First-principles data

At the DFT-PBEsol level, the band of the symmetric C-H stretch of CH3 bonded to Al (3 modes per cell) at the reacting site after the step O-SiMe3* + [AlMe2(OiPr)]2 → O-Al2Me3(OiPr)2* + SiMe4 (earlier: SiMe3(NMe2) binds at O-H and loses NMe2 as HNMe2) on α-cristobalite SiO2(101) with 4.9 single silanols per nm² (1.6 nm² cell) (remark: such values missed their lab check in r2SCAN+rVV10; the product may have lower forms) shows a mean harmonic wavenumber weighted by IR intensity of 2923 cm-1.
At the DFT (LDA) level, Ga/P co-substituted Pca2₁ Hf0.5Zr0.5O2 (Ga on 3.12% of cation sites, P on 3.12% of cation sites) (no applied stress, one quasirandom Hf15Zr15GaPO64 supercell, lowest-energy route found for polarity inversion of 32 f.u., path unconstrained) (remark: not checked against measurements) shows an energy barrier to polarisation reversal, ΔEb of 13.5 meV per formula unit.
According to HSE06 on r²SCAN+rVV10 geometries, Pca2₁ HfO2 with 6.25% Y on cation sites, compensated by vacancies on 1.56% of O sites ((111) thin film, in-plane biaxial strain +2%, one Hf30Y2O63 quasirandom supercell, homogeneous ferroelectric switching along the Pbcm path in which O²⁻ penetrates the cation planes) (remark: not checked against measurements) has an energy barrier to polarisation reversal, ΔEb of 202.0 meV per formula unit.
At the CCSD(T)//ωB97X-D3(BJ) level, the gas-phase proton-transfer reaction Mo(CH3O)F5 + CH3OH → Mo(CH3O)2F4 + HF (remark: the same calculation in ωB97M-V missed its lab check on activation energies; its basis overbinds saddles with such heavy atoms, so the barrier is probably too low) shows an activation enthalpy at 298 K relative to the separated reactants on the singlet surface of 31.4 kJ mol⁻¹.
According to HSE06 ΔSCF on r²SCAN geometries, an O atom (neighbours Ga at 1.86 Å (which has 4 O), In at 2.11 Å (5 O), In at 2.29 Å (5 O), In at 2.53 Å (6 O); 2.48 Å from the defect) at interstitial H (charge -1; as H on metal; nearest metals Zn at 1.7 Å, In at 1.9 Å, Zn at 2.5 Å, Ga at 2.9 Å and In at 3.2 Å) in amorphous In-Ga-Zn oxide (In:Ga:Zn = 5:1:3) (remark: not checked against measurements; a learned potential made the glass; usually not the lowest form at this charge; without the cell's charged background, about 0.2 eV higher per unit of positive charge) has an O 1s core-level binding energy shift relative to the O average in the defect-free film of 0.27 eV.
According to PBEsol on r²SCAN+rVV10 geometries, an unsupported (001) nanosheet comprising 6 cationic layers of m-HfO2 (P21/c) (2×1 cell, bare, 2 Nd_Hf + 1 V_O per 53 Å² cell, dopants in the second cation layer) (remark: the same calculation in r2SCAN+rVV10 missed its lab check; the doped film is only metastable with the dopants in the middle) has a neodymium segregation energy relative to the mid-slab position, negative values favorable of -0.297 eV per Nd.
At the DFT-r2SCAN level, ordered Se-for-Cu substitution (1 per 16 Cu sites) in Cu in Fm-3m (neutral Cu15Se cell, space group Im-3m) shows an average lattice parameter a referred to the host unit cell of 3.624 angstrom.
According to DFT-PBEsol, an isolated Nb adatom at the B-type step (triangular microfacet) on Ir(111) (remark: the same calculation in r2SCAN+rVV10 missed its lab check on barriers) has an energy barrier for adatom hops across the upper terrace of 0.484 eV, an edge-diffusion activation barrier at the lower step edge (hop mechanism) of 0.736 eV, an activation energy for hopping down over the step edge, starting at the upper edge of 0.838 eV, an Ehrlich-Schwoebel (ES) barrier, hopping mechanism, as descent saddle minus terrace saddle of 0.463 eV, a push-out barrier for step descent, from the upper edge of 0.501 eV and an Ehrlich–Schwoebel barrier for exchange (step-descent saddle energy minus terrace saddle energy) of 0.125 eV.
At the harmonic transition-state theory on RPBE//rev-vdW-DF2 level, the reaction N2O* → N2* + O* on Ru(0001) precovered with 1.3 hfac per nm² (1.59 nm² cell, hfac: hexafluoroacetylacetonate) shows a lg(k_fwd/s⁻¹) at 200 °C of 10.3, a lg(k_fwd/s⁻¹) at 300 °C of 10.7, a lg(k_fwd/s⁻¹) at 400 °C of 11.0, a common logarithm of the rate constant of the back reaction in s⁻¹ per site, at 300 °C and unit coverages of -17.1 and a log10 of the reactive sticking probability at 300 °C, assuming no blocking by the layer of -5.0.
According to DFT-PBEsol, randomly placed Ta atoms on Mo sites in Mo in Im-3m (6.0 per 100 lattice sites) has a density of 10.9 g/cm3 and a relative volume difference from the pristine crystal with the same number of sites (uncertain by 0.5 percentage points or more) of 0.8 %.
At the TASK level, a vacancy on the Si site near the Al2O3-on-4H-SiC(0001) interface (Si-face 4H-SiC (0001) with Al2O3, interface 1, site 0.8 Å inside the 4H-SiC bonded to 3 C atoms and 1 O atoms) (remark: one site in one model; shallow levels aren't counted; the defect moves or rebonds away from this site) shows a lowest-formation-energy charge state with the Fermi level at the valence band edge of 4H-SiC of 2 e and a stable defect charge in the n-type limit (EF = E_CBM) of 4H-SiC of -4 e.
According to HISS, S on O's site in wurtzite ZnO in P63mc (net spin 0 μB at charge +2 and 1 μB at charge +1) (remark: one charge is never the lowest (negative U)) has a mass-weighted structural difference ΔQ = (Σ mi ΔR_i²)^½ between charge states +2 and +1 of 9.38 amu^½ Å and a maximum displacement of any atom between the q = +2 and q = +1 geometries of 1.12 angstrom.
At the DFT-HSE06 level, Co on Sc's site in cubic Sc2O3 in Ia-3 (on the 8a site with 6 O neighbours at a mean 2.12 Å) (remark: less sure for a partly filled d or f shell; the host's gap may be too narrow; this method missed its lab check) shows a charge-state transition level (0/+) referenced to the VBM of 1.04 eV, a charge-state transition level (0/+) under the CBM of 4.67 eV, a charge-state transition level (-/0) referenced to the VBM of 2.14 eV and a charge-state transition level (-/0) under the CBM of 3.57 eV.
At the harmonic transition-state theory on rev-vdW-DF2 level, the reaction Hacac* → acac* + H* on Al/Cu-terminated η2-CuAl(001) (axes b < c < a) (Hacac: acetylacetone (enol), acac: acetylacetonate) (remark: this method missed its lab check on barriers; the surface itself rearranges) shows a lg(k_fwd/s⁻¹) at 200 °C of 6.4, a lg(k_fwd/s⁻¹) at 300 °C of 7.6, a lg(k_fwd/s⁻¹) at 400 °C of 8.4, a common logarithm of the rate constant of the back reaction in s⁻¹ per site, at 300 °C and unit coverages of 2.9 and a log10 of the reaction probability per incident gas molecule at 300 °C of 0.0.
According to PBE0-D3(BJ)//ωB97X-D3(BJ), the gas-phase abstraction Ru(Me-amd)2(CO)2 + CH3 → Ru(CH3NC(CH2)NCH3)(Me-amd)(CO)2 + CH4 (Me-amd: N,N'-dimethylacetamidinate) (remark: the same calculation in ωB97M-V missed its lab check on transition metals' reaction enthalpies) has a heat of reaction ΔH at 298 K of -42.9 kJ mol⁻¹.
At the HSE06-D3//r²SCAN+rVV10 level, adsorption structure of HI on bare, non-hydroxylated m-HfO2(-111) (coverage 0.76 × 10¹⁴ cm⁻², molecular state) (remark: not checked against measurements; at best metastable, as a reacted form is lower in r2SCAN+rVV10) shows an electronic adsorption energy ΔE_ads, exothermic negative of -0.65 eV.
At the PBE0-D3(BJ)/SMD//B3LYP-D4 level, the aqueous oxidation of the Si-Ge bond of Si(OH)2-Ge on an edge of a ten-atom cage cut from silicon and capped with H, as on a (100) face, with Si elsewhere (a cluster model of SiGe) by H2O2 (stepwise oxidative pathway, 1 M etchant, 3 added explicit waters) (remark: this method missed its lab check) shows a free energy of the pre-reaction complex with respect to the isolated reactants at 25 °C of 9.2 kJ mol⁻¹, a G_rel of the 1st intermediate (adduct, T = 25 °C, referenced to separated reactants) of 56.7 kJ mol⁻¹, a ΔG(separated reactants → TS2) at 25 °C with 2 H transfers in TS2 of 68.0 kJ mol⁻¹, a Gibbs free energy of the second intermediate (adduct) relative to the separated reactants at 25 °C of 52.0 kJ mol⁻¹, a Gibbs energy of the third transition state relative to the separated reactants (Ge-O forms, Si-Ge breaks, O-O breaks and 3 H transfers, 25 °C) of 67.5 kJ/mol and a G(product complex) − G(separated reactants) at 25 °C of -417.0 kJ mol⁻¹.
According to rev-vdW-DF2, the band of the bend of SH bonded to three Zn (the higher in wavenumber of 2 such; one mode per cell) at the reacting site after the step S-H* + HfCl4 → S-HfCl3* + HCl on one-third dissociated H2S monolayer on zinc-blende ZnS(110) (one molecule per surface Zn, fragments SH and H) (1.2 nm² per periodic cell) (remark: the product may have lower forms) has a wave number (harmonic) of 659 cm-1.
According to r²SCAN on r²SCAN+rVV10 geometries, an unsupported (001) nanosheet comprising 6 cationic layers of m-Hf0.5Zr0.5O2 (P21/c) (Hf–Zr plane-alternated film, 2×1 periodicity, bare, 1 Be_Hf and 1 V_O per cell of area 53 Å², dopants in the second cation layer on the lower-vacuum-level side of the undoped film) (remark: the same calculation in r2SCAN+rVV10 missed its lab check) has a Be segregation energy relative to the film centre, negative when favourable of -0.657 eV per Be.
According to r²SCAN+rVV10, a 4-atom Ni cluster on bare TiC(100) (lowest heaped or upright form) has a shortest Ni-Ni bond length in the cluster of 2.28 angstrom, a d_min to surface C of 1.86 angstrom, a net Bader charge of the cluster of 0.19 e, a net Hirshfeld spin moment of the cluster of 2.5 Bohr magnetons and a cluster–support adhesion energy, E_adh (gas-phase cluster fixed in the adsorbed geometry as reference, positive for binding) of 7.38 eV.
At the ωB97M-V//r²SCAN+rVV10 level, the reaction Hf* + 4 F* + PEt3(g) → Hf vacancy + HfF4(PEt3)(g) at a top Hf atom (originally bonded to 6 F; already out on the surface, 6.3 Å from its lattice site) on fluorine-terminated m-HfO2(-111) with a F surface density of 18.3 nm⁻² (for a reconstructed variant of the surface, lateral cell area 1.31 nm²) (remark: not checked against measurements; the surface has many rebuilt forms, and lower ones may exist; the surface is metastable, as it has a lower form) shows a ΔE_rxn per atom removed (overall reaction) of 1.58 eV.
At the r²SCAN+rVV10 level, the reaction S-S + HBr → S-Br + H-S of one molecule with one S-S bond in amorphous GeS2 (at one 2.06 Å bond picked as typical, with the attacked S bonded to 2 S, and the leaving S to 1 S and 1 Ge at an angle of 96° to the bond) (remark: barely checked against measurements; a learned potential made the glass; probably about 0.2 eV too low, to judge by coupled cluster on molecules) shows a reaction barrier measured from the free molecule and the empty glass of 1.39 eV and an activation energy relative to the molecule's lowest-energy state next to the bond of 1.49 eV.
At the DFT-PBEsol level, a Janus monolayer of NbOFCl (NbOI2-type) with F facing up and Cl facing down (row-alternating antipolar phase, in-plane cell taken from the polar form) (remark: not checked against measurements) shows an energy change on going from the polar form to this one of -1 meV per 8-atom cell.
At the r²SCAN+rVV10 level, the reaction 1/2 N2(g) → N(surface) on N-adsorbed Rh(100) (θ = 0.9 N/nm², initially adsorbate-free surface) (1.15 nm² slab cell) (remark: this method missed its lab check; its electronic state is in doubt) shows an average reaction energy from zero to this coverage of -0.71 eV.